DFT results

We ran r²SCAN on the (20-21) surface of Tc3Co [P63/mmc] and found that its specific surface energy is 3.01 J/m^2.

We ran r²SCAN on the Mo1 Nb2 Ti3 (012) surface [P21/m] and found that its specific surface energy is 2.31 J/m^2.

When the (20-21) surface of WFe2 [P63/mmc] is calculated with r²SCAN, the specific surface energy is 2.97 J/m^2.

We ran r2SCAN+rVV10 on the ordered Sr0.5Ca0.5P (10-11) surface [P-62m] and found that its specific surface energy is 0.98 J/m^2.

When the (111) surface of MgNiSnO4 [P4122] is calculated with r²SCAN, the specific surface energy is 1.70 J/m^2.

We ran r²SCAN on the Hg1 S4 Sn1 Tl2 (310) surface [I-42m] (remark: perhaps lowered by a distortion) and found that its specific surface energy is 0.22 J/m^2.

When the rocksalt PaN (100) surface is calculated with GGA-PBEsol, the specific surface energy is 1.99 J/m^2.

We ran r²SCAN on the rocksalt CaSe (100) surface [Fm-3m] and found that its specific surface energy is 0.45 J/m^2.

We ran r²SCAN on the Ni2In-type Rb2S (11-22) surface [P63/mmc] and found that its specific surface energy is 0.23 J/m^2.

We ran r2SCAN+rVV10 on the C2 Ca1 O6 Sr1 (110) surface [Pmc21] and found that its specific surface energy is 0.78 J/m^2.

When the Bi1 Mg2 N1 (0001) surface [R-3m] is calculated with r2SCAN+rVV10, the specific surface energy is 0.94 J/m^2.

When the Al2 B2 Mn3 (131) surface [Cmmm] is calculated with r²SCAN, the specific surface energy is 1.95 J/m^2.

We ran r²SCAN on the Ca3 Si4 (11-21) surface [P63/m] (remark: may be polar) and found that its specific surface energy is 0.95 J/m^2.

We ran r²SCAN on the Ba2 Br1 H3 (10-11) surface [P-3m1] (remark: may be polar) and found that its specific surface energy is 0.59 J/m^2.

We ran r²SCAN on the Ge1 S4 Zn2 (110) surface [Pmn21] and found that its specific surface energy is 0.37 J/m^2.

When the (011) surface of Co2RhS4 [Imma] is calculated with r²SCAN, the specific surface energy is 1.17 J/m^2.